* diamond cubic Si (space group Fd-3m), Zn on Si's site next to interstitial Ni, charge -1, spin 1/2, about Cs symmetry: DD-PBE0 on HSE06 geometries total spin population on the Ni atoms 0.23 electrons, total spin population on the Si atoms 0.68 electrons, total spin population on the Zn atoms 0.09 electrons